Simulation summary

crystal  space group  system  theory  remark  result
Si3C  P-3m1, trigonal  uniaxial strain ∥ [11-20]: +2%  HSE06  -  lowest q = 0 optical phonon frequency ν_opt (minus sign if imaginary) 82.59 cm⁻¹
LiPtTi4  P4/mmm, tetragonal  biaxial ε∥ = -0.8%, (110) plane  r2SCAN  -  lowest q = 0 optical phonon frequency ν_opt (minus sign if imaginary) 114.0 cm⁻¹
AlCsTe2  C2/c, monoclinic  -  PBEsol  -  lowest q = 0 optical phonon frequency ν_opt (minus sign if imaginary) 23.41 cm⁻¹; ⟨ε∞⟩ 5.096; direction-averaged n(0) 2.257
Ba3PCl3  Pm-3m, cubic  -  BEEF-vdW  -  lowest q = 0 optical phonon frequency ν_opt (minus sign if imaginary) 42.17 cm⁻¹
Sn3RuLa  I4mm, tetragonal  -  PET-OMAD-S (machine-learned potential)  -  lowest q = 0 optical phonon frequency ν_opt (minus sign if imaginary) 62.17 cm⁻¹
InCuAg  I4mm, tetragonal  -4.5% equibiaxial strain in (100), other strain components zero  r2SCAN  -  lowest q = 0 optical phonon frequency ν_opt (minus sign if imaginary) 131.5 cm⁻¹
Ag2Na4PSb  Amm2, orthorhombic  -  PET-OMat-S (machine-learned potential)  -  lowest q = 0 optical phonon frequency ν_opt (minus sign if imaginary) 54.78 cm⁻¹
TaLaSrBaO6  Cm, monoclinic  -  PBEsol  -  lowest q = 0 optical phonon frequency ν_opt (minus sign if imaginary) 10.22 cm⁻¹
CoNaO2  P4/nmm, tetragonal  -  MACE-MPA-0+D3(BJ) (machine-learned potential)  not the ground state  lowest q = 0 optical phonon frequency ν_opt (minus sign if imaginary) 100.5 cm⁻¹
In2Si2S3O3  P1  -  PBEsol  -  lowest q = 0 optical phonon frequency ν_opt (minus sign if imaginary) 58.57 cm⁻¹; ⟨ε∞⟩ 6.138; direction-averaged n(0) 2.478
Fe5Hf  F-43m, cubic  +3.6% strain along the [110] axis, no transverse cell relaxation  PBEsol  -  lowest q = 0 optical phonon frequency ν_opt (minus sign if imaginary) 146.7 cm⁻¹
ThAg2Rb2S4  C2/m, monoclinic  -  PET-OMat-S (machine-learned potential)  -  lowest q = 0 optical phonon frequency ν_opt (minus sign if imaginary) 44.46 cm⁻¹
InCaSiH  P3m1, trigonal  -  r2SCAN  -  lowest q = 0 optical phonon frequency ν_opt (minus sign if imaginary) 124.5 cm⁻¹
B19 PtTi  Pmma, orthorhombic  +1.12% shear, axes [100] and [010]  PBEsol  -  lowest q = 0 optical phonon frequency ν_opt (minus sign if imaginary) 71.25 cm⁻¹
C15 Co2La  Fd-3m, cubic  -  optB88-vdW  -  lowest q = 0 optical phonon frequency ν_opt (minus sign if imaginary) 98.26 cm⁻¹
WRu2Cu  Fm-3m  -  PBEsol  -  lowest q = 0 optical phonon frequency ν_opt (minus sign if imaginary) 140.2 cm⁻¹
Sb2Se2Te  R-3m, rhombohedral  -  rev-vdW-DF2  -  lowest q = 0 optical phonon frequency ν_opt (minus sign if imaginary) 55.16 cm⁻¹
HfMgN2  I4_1/amd, tetragonal  -  MACE-MPA-0 (machine-learned potential)  -  lowest q = 0 optical phonon frequency ν_opt (minus sign if imaginary) 94.81 cm⁻¹
Mo3WN4  Pmm2, orthorhombic  -  PBEsol  -  lowest q = 0 optical phonon frequency ν_opt (minus sign if imaginary) 118.9 cm⁻¹; electron-phonon coupling constant λ 1.194; electronic MFP λe (T = 300 K) 2.530 nm
CaHN  Pnma, orthorhombic  -  PET-MAD-S 1.6 (machine-learned potential)  -  lowest q = 0 optical phonon frequency ν_opt (minus sign if imaginary) 145.3 cm⁻¹
NaCsS  R-3m, rhombohedral  -  PBEsol  -  lowest q = 0 optical phonon frequency ν_opt (minus sign if imaginary) 45.57 cm⁻¹; ⟨ε∞⟩ 3.802; direction-averaged n(0) 1.950; double refraction (ne − no) -0.077
Cu3AsS4  P-43m, cubic  pressure: 0.5 GPa  PBEsol  -  lowest q = 0 optical phonon frequency ν_opt (minus sign if imaginary) 79.92 cm⁻¹
Sn2AgMgSr  I-4m2, tetragonal  uniaxial strain ∥ [001]: +3%  PBEsol  -  lowest q = 0 optical phonon frequency ν_opt (minus sign if imaginary) 45.61 cm⁻¹
Al3PdTi2  R-3m, rhombohedral  in the Zr2PdAl3 lattice  r2SCAN  -  lowest q = 0 optical phonon frequency ν_opt (minus sign if imaginary) 105.7 cm⁻¹